First-principles data

Formula & Space group & Functional & Theoretical GLLB-SC direct–fundamental gap difference [eV] \\
\hline
Ca4S3Se2Sn & R-3m & GLLB-SC & 0.11 \\